At the HSE06 level, Cl substituting for Se (site 2 of 3) in Cd7Se6Te (I-4m2) (1 in 12) shows a calculated widest gap in the density of states around E_F of 0.842 eV and a calculated HOMO-LUMO gap of 0.000 eV.
According to LDA, Pb_In in In2 Pt1 (Fm-3m) (substitution level 1/16) has a near-Fermi-level density of states (DOS, window half-width ≈ 0.4 eV) of 0.434 states/eV per atom.
At the GGA-PBEsol level, V_As^× (site 3 of 8) in ordered Ga0.375Al0.625As (Pm) (32-atom supercell) (remark: doubtful: the moment doesn't fit the electron count, so bands are partly filled on this k-mesh) shows a net spin magnetisation per cell of 0.556 μB and a highest spin moment of any atom of 0.063 μB.
At the PET-OMat-S (machine-learned potential) level, Zr_Fe (next to 4 Fe and 4 Si) in gupeiite (triiron silicide) (substitution level 1/24) shows a substitution energy E_sub of 1.51 eV.
At the r²SCAN+D3(BJ) level, B substituting for C in CsAuC2 (P4/mmm) (1 in 32) shows a calculated widest gap in the density of states around E_F of 1.331 eV and a calculated HOMO-LUMO gap of 0.000 eV.
At the WC level, a (0 1 0)-oriented surface of Al2 As3 B1 (Imm2) (17.1 Å thin film) (remark: doubtful: it includes the strain energy of another functional's geometry) shows a surface energy per unit area of 1.03 J m⁻².
According to HSE06, Pd1 Ti1 (P2_1/m) (remark: doubtful: it includes the strain energy of another functional's geometry) has a formation energy from the elements of -0.60 eV atom⁻¹.
According to r²SCAN+SOC, a (1 0 0)-oriented surface of Cd2 Hg1 S2 Se1 (Cmc2_1) (6.3 Å thin film) (remark: doubtful: it includes the strain energy of another functional's geometry) has a surface energy per unit area of 0.42 J m⁻².
According to GGA-PBEsol, a neutral C interstitial in Nb5MoSn2 (P-4m2) (32-atom cell) has a near-Fermi-level density of states (DOS, window half-width ≈ 0.4 eV) of 0.822 states/eV per atom.
According to r²SCAN, Ga2AlN2P (P63mc) has a formation energy from the elements of -0.64 eV atom⁻¹.
According to r²SCAN, a (1 0 0)-oriented surface of CASN (CaAlSiN3) (P2_1) (4.9 Å thin film) has a surface energy per unit area of 1.57 J m⁻².
According to GGA-PBEsol, a neutral Zr vacancy in ZrRhNiIn (F-43m) (32-atom cell) has a near-Fermi-level density of states (DOS, window half-width ≈ 0.4 eV) of 0.772 states/eV per atom.
According to HSE06, Ni_Zn^× in Al2 Ni2 Zn1 (P4/mbm) (30-atom supercell) has a near-Fermi-level density of states (DOS, window half-width ≈ 0.4 eV) of 0.220 states/eV per atom.
According to HISS, Ag1 Br2 Ga1 I2 (P1) has a calculated widest gap in the density of states around E_F of 4.154 eV and a calculated HOMO-LUMO gap of 4.154 eV.
At the HSE06 level, Al_Zn in ordered Cd0.75Zn0.25Se (P-43m) (substitution level 1/4) shows a calculated widest gap in the density of states around E_F of 1.571 eV and a calculated HOMO-LUMO gap of 0.000 eV.
At the GGA-PBEsol level, Cu1 Lu2 Pd1 (Pmc2_1) shows a transverse acoustic velocity v_T in polycrystalline form of 1.748 km/s and a Θ_D (elastic) of 215.9 K.
According to TASK, Ta2 Ti1 (I4/mmm) has a near-Fermi-level density of states (DOS, window half-width ≈ 0.2 eV) of 1.677 states/eV per atom and a mean carrier speed at the Fermi energy of 3.528 10⁵ m/s.
At the r²SCAN level, a neutral Os vacancy in Sr2TiOsO6 (Fm-3m) (40-atom cell) shows a near-Fermi-level density of states (DOS, window half-width ≈ 0.4 eV) of 0.457 states/eV per atom.
According to HISS, a (11-20)-oriented surface of Al1 Bi1 S2 (R-3m) (7.0 Å thin film) (remark: doubtful: it includes the strain energy of another functional's geometry) has a surface energy per unit area of 0.30 J m⁻².
At the GGA-PBEsol level, a (1 1 0)-oriented surface of Al1 Nb2 Ru3 (P4/mmm) (8.8 Å thin film) (remark: doubtful) shows a near-Fermi-level density of states (DOS, window half-width ≈ 0.2 eV) of 0.532 states/eV per atom.
According to rMS-RPBEl, a neutral F vacancy (site 3 of 5) in BaAgF5 (P-1) (28-atom cell) has a net spin magnetisation per cell of 1 μB.
According to GGA-PBEsol, P_Sb (site 1 of 3) in Al1 As5 In7 Sb3 (Pm) (substitution level 1/6) has a substitution energy E_sub of -0.17 eV.
According to GGA-PBEsol, Si substituting for Ga in Mg2Ga2Al3 (C2/m) (1 in 8) has a near-Fermi-level density of states (DOS, window half-width ≈ 0.4 eV) of 0.303 states/eV per atom.
According to r²SCAN, Ge_V in aluminium vanadate (AlVO4) (C2/m) (substitution level 1/6) has a net spin magnetisation per cell of 0.999 μB and a highest spin moment of any atom of 0.655 μB.